Computed values

Q: What does r²SCAN give for a (116)-oriented surface of intermetallic Pd₅Au₂Ga in I4/mmm?
A: The surface energy is 1.39 J/m2.

Q: What does r2SCAN+rVV10 give for a (211)-oriented surface of zirconium gallium phosphide (Zr₄GaP) in P4/mcc?
A: The surface energy is 2.07 J/m2.

Task: estimate the r²SCAN result for a (101)-oriented surface of chalcopyrite silver gallium ditelluride.
Answer: surface energy 0.31 J/m2

Q: What does r2SCAN+U give for the (01-2) surface of Li2Zn5Si5O16 in P1 (remark: may be polar)?
A: The surface energy is 1.07 J/m2.

Q: What does r²SCAN give for a (111)-oriented surface of calcium gallium nitride (Ca₅Ga₂N₄) in Cmce?
A: The surface energy is 0.93 J/m2.

Task: estimate the r²SCAN result for a (131)-oriented surface of manganese cobalt boride (MnCoB) in Fmmm.
Answer: surface energy 2.37 J/m2

Task: estimate the r²SCAN result for the (10-10) surface of TaRu3 in P-6m2.
Answer: surface energy 2.54 J/m2

Q: What does r²SCAN give for the (10-1) surface of Nb3S5 in P1?
A: The surface energy is 0.65 J/m2.

Q: What does r²SCAN give for a (022̄1)-oriented surface of Ga₃O₃(AsO₄) in R3m (remark: may be polar)?
A: The surface energy is 1.33 J/m2.

Task: estimate the r²SCAN result for a (201)-oriented surface of η-Ta₂N₃ in Pnma.
Answer: surface energy 2.09 J/m2

Q: What does r²SCAN give for the (21-30) surface of wurtzite ZnO in P63mc?
A: The surface energy is 1.17 J/m2.

Q: What does r²SCAN give for a (031)-oriented surface of strontium copper indium nitride (Sr₈Cu₃In₄N₅) in Immm?
A: The surface energy is 0.79 J/m2.

Task: estimate the r²SCAN result for the (10-11) surface of IrSi64 in R-3m.
Answer: surface energy 1.36 J/m2

Q: What does r²SCAN give for a (312̄)-oriented surface of intermetallic La₂Al₇ in C2/m?
A: The surface energy is 0.96 J/m2.

Task: estimate the r²SCAN result for a (110)-oriented surface of ZnIn₂SiN₄ in I4̄2m.
Answer: surface energy 1.84 J/m2

Q: What does r²SCAN give for a (112)-oriented surface of intermetallic Ti₂Nb₃Mo₄ in I4/mmm?
A: The surface energy is 2.54 J/m2.

Q: What does r²SCAN give for a (101)-oriented surface of strontium copper oxide (Sr₄Cu₂O₇) in P2₁/c?
A: The surface energy is 0.91 J/m2.

Q: What does r2SCAN+rVV10 give for a (102)-oriented surface of ordered Mg₀.₂₅Hg₀.₅Cd₀.₂₅Te in I4̄2m?
A: The surface energy is 0.34 J/m2.

Q: What does r²SCAN give for a (130)-oriented surface of lanthanum nickel silicide (LaNi₂Si) in Cmcm (spin polarisation off)?
A: The surface energy is 1.34 J/m2.

Task: estimate the GGA-PBEsol result for a (311̄)-oriented surface of titanium vanadium carbide (Ti₂V₂C₃) in C2/m.
Answer: surface energy 2.27 J/m2

Q: What does r2SCAN+U give for a (001)-oriented surface of strontium bismuth vanadium oxide (Sr₂BiV₃O₁₁) in P1̄?
A: The surface energy is 0.41 J/m2.

Task: estimate the r²SCAN result for a (202̄1)-oriented surface of intermetallic Ti₂IrAl₃ in P6₃/mmc.
Answer: surface energy 1.82 J/m2

Task: estimate the r²SCAN result for a (101)-oriented surface of Cd₂GeAs₄ in Pnma.
Answer: surface energy 0.48 J/m2

Task: estimate the r²SCAN result for a (001)-oriented surface of terbium manganese silicide (TbMn₂Si₂) in I4/mmm.
Answer: surface energy 1.82 J/m2

Q: What does r2SCAN+rVV10 give for a (211)-oriented surface of CsCl-type ScZn?
A: The surface energy is 1.74 J/m2.

Task: estimate the r²SCAN result for a (100)-oriented surface of palladium mercury antimonide (Pd₅HgSb) in P4/mmm.
Answer: surface energy 1.25 J/m2

Task: estimate the r2SCAN+rVV10 result for a (110)-oriented surface of La₅Ge₂C₂ in Pbam.
Answer: surface energy 1.07 J/m2

Task: estimate the r²SCAN result for a (121)-oriented surface of orthorhombic bismuth orthoniobate.
Answer: surface energy 0.72 J/m2

Task: estimate the r2SCAN+rVV10 result for a (102)-oriented surface of SbAsS₃ in Pnma.
Answer: surface energy 0.26 J/m2

Task: estimate the r2SCAN+rVV10 result for the (10-1) surface of FeRhSb6 in C2/m.
Answer: surface energy 0.99 J/m2

Q: What does r2SCAN+rVV10 give for the (112) surface of ZrCoP in Pnma (no spin)?
A: The surface energy is 2.42 J/m2.

Q: What does r²SCAN give for the (101) surface of SrTi2O5 in Pmmn?
A: The surface energy is 0.91 J/m2.